With r²SCAN, we obtain for the (001) surface of MnGa6 intermetallic (P2_1/m) a workfunction of 4.17 eV.
Calculations on AgHg2BS4 (Pmn2_1) with r²SCAN yield a shear modulus G of 22 GPa and a modulus of elasticity in tension of 58 GPa.